DFT results

PBEsol + Boltzmann transport with a constant mean free path gives Bi5Cu4S10 (bismuth copper sulfide) [C2/m, No. 12] (r2SCAN structure, axes b < c < a) (remark: the same calculation in r2SCAN missed its lab check; a component's sign depends on the scattering that is assumed; so anisotropic that a polycrystal's value can lie far from the mean) a direction-averaged initial slope dρ_H/dB of the ordinary Hall resistivity at 295 K (negative if electron-like) of 16.4 ×10⁻¹⁰ m³/C.
rev-vdW-DF2 predicts that SiF2I adsorbed on the Si-terminated NiSi2(111) surface (remark: this method missed its lab check) has an E_form using HF, SiH4, HI and H2 gases as references of -3.95 eV.
r2SCAN predicts that a Ga atom (bonded to 4 O; to 5 O without the defect; 2.36 Å from the defect) at an O vacancy holding two H (charge 0; as two H on metals; the missing O was bonded to 2 In and 2 Ga; nearest metals Ga at 1.8 Å, In at 2.1 Å, Ga at 2.4 Å, In at 2.5 Å and In at 3.6 Å) in amorphous InGaZnO4 (cooled at 270 K/ps) (remark: not checked against measurements; a learned potential made the glass; with the core hole its sign may differ) has a Ga 1s binding energy shift in the initial-state approximation, relative to the Ga mean in the pristine film of 0.57 eV and an initial-state ΔBE(Ga 1s) vs. the same atom without the defect of 0.27 eV.
r2SCAN predicts that a Re-for-In substitution (Re_In) in bixbyite indium oxide (in its lowest form at each charge) (remark: the supercell may bias an open shell's anisotropy; not checked against measurements) has a minimum dE_f/dε over defect orientations for biaxial tensile strain in the (001) plane, q = +2, EF at the VBM of 18 meV/%, a biaxial strain coefficient of the defect formation energy ((001) plane, tensile positive), highest value over all orientations, charge state +2, Fermi energy at the valence-band edge of 34 meV/%, a minimum ∂E_form/∂ε over orientations, uniaxial tension along [110] with lateral relaxation, charge state +2, Fermi level at Ev of 5 meV/% and a strain coefficient of the formation energy (tension positive) for uniaxial loading along [110] with free lateral relaxation, most positive over orientations, charge +2, Fermi level at EV of 11 meV/%.
scalar-relativistic LDA gives an isolated neutral Mg–Mo atom pair (lowest electronic state found, head-on collision, by centre-of-mass energy) (remark: not checked against measurements) a classical turning point at 1 eV of 2.111 angstrom, a classical turning point at 3 eV of 1.889 angstrom, a classical turning point at 10 eV of 1.567 angstrom, a classical turning point at 30 eV of 1.276 angstrom, a classical turning point at 100 eV of 0.985 angstrom and a classical turning point at 300 eV of 0.721 angstrom.
r2SCAN+rVV10 gives the reaction [C2H3O2]* + Ru(acac)3 → acac* + [C2H3O2]Ru(acac)2 (Ru(acac)3 = tris(acetylacetonato)ruthenium) at a full inhibitor layer of acetic acid (bound by AcOH + OH* → C2H3O2* + H2O; 0.7 per nm²) on methylated amorphous SiO2 with 2.8 Si-CH3/nm² and 1.4 OH/nm² (model of SiOCH) (1.45 nm² cell) (remark: an unconfirmed saddle; one patch of a glass that a learned potential made; the slab may have a lower form) a TS Ru–O distance (reacting, shortest of 3) of 2.02 angstrom, a longest of the 3 reacting Ru–O distances at the transition state of 3.05 angstrom, a reacting O-Si distance at the transition state (shorter of two) of 1.94 angstrom and a transition-state O-Si distance of the reacting pairs, longer of the two of 1.95 angstrom.
RPBE-D3//r2SCAN+rVV10 predicts that a substrate-free MoS2 monolayer with sulfur vacancies on 1/16 of its top-face S sites and adsorbed HF (coverage 0.72 per nm², intact) (remark: not checked against measurements) has an adsorbate binding energy Eb (more negative = stronger binding) of -0.24 eV.
harmonic transition-state theory on optB88-vdW//rev-vdW-DF2 predicts that the reaction SiH2* → SiH* + H* on Si-terminated PtSi(011) (axes b < a < c) (remark: the same calculation in rev-vdW-DF2 missed its lab check on barriers) has a log10 of the forward rate coefficient in s⁻¹ at 200 °C of 6.6, a log10 of the forward rate coefficient in s⁻¹ at 300 °C of 7.7, a log10 of the forward rate coefficient in s⁻¹ at 400 °C of 8.5 and a 300 °C reverse rate constant per site at unit coverages, log10(k/s⁻¹) of 4.7.
r2SCAN-D4//ωB97X-D3(BJ) gives the gas-phase ion-pair formation e⁻ + Au(PMe3) → Au⁻ + PMe3⁺ + e⁻ (remark: not checked against measurements) a 0 K thermochemical threshold energy of 6.98 eV.
HISS + one-dimensional multiphonon theory with HSE06 coupling predicts that a P vacancy defect (Vac_P) in indium phosphide (InP) (net spin 1 μB at charge 0 and 0 μB at charge -1) (remark: one charge is never the lowest (negative U); other routes probably dominate; such values missed their lab check badly, and real capture can be far faster) has a σn (direct multiphonon, 300 K, q = 0) of 3.2e-17 cm².
ωB97M-V//ωB97X-D3(BJ) predicts that the gas-phase dissociation SiMe3(NEtMe)⁺ → SiMe2(NEtMe) + CH3⁺ (remark: not checked against measurements) has a ΔE of dissociation at 0 K of 6.24 eV.
RPBE//rev-vdW-DF2 gives the reaction SiBr2(CH3)2* → SiBr(CH3)2* + Br* on Mo(110) (remark: the barrier may be too low, as DFT didn't follow the whole path; the reactant is unbound in this method, so this means little) an activation energy from the adsorbed reactant of 0.30 eV.
r2SCAN ΔSCF on r2SCAN+rVV10 geometries predicts that a C atom (in C6H15O3Si; bonded to 2 H, O and C; C-O 1.43 Å, C-C 1.51 Å) of reacted Si(OEt)4 (split into C6H15O3Si (on W) and C2H5O (on W)) on adsorbate-free W(110) (coverage 0.88 per nm²) (remark: not checked against measurements; other products may be lower; the hole is probably overscreened in this small cell) has a core-level C 1s binding-energy shift (relative to C bonded to 2 H, O and C in gaseous Si(OEt)4, after adding the adsorbate-free surface's work function) of -0.59 eV and a final-state (screening) part of the C 1s shift (relative to C bonded to 2 H, O and C in gaseous Si(OEt)4, after adding the adsorbate-free surface's work function) of -1.78 eV.
CCSD(T)//ωB97X-D3(BJ) predicts that the gas-phase dissociative ionization e⁻ + AlHMe2 → AlHMe + CH3⁺ + 2 e⁻ (remark: not checked against measurements) has a 0 K thermochemical threshold energy of 13.33 eV.
CCSD(T)//ωB97X-D3(BJ) gives gaseous SiH2(CF3) (name: dihydrido(trifluoromethyl)silicon) an adiabatic electron affinity (EA_a) of 2.24 eV.
PBE0-D3(BJ)//ωB97X-D3(BJ) gives the gas-phase DEA reaction MoO2Br2 + e⁻ → MoO2Br + Br⁻ (remark: not checked against measurements) a 0 K thermochemical threshold energy of 0.35 eV.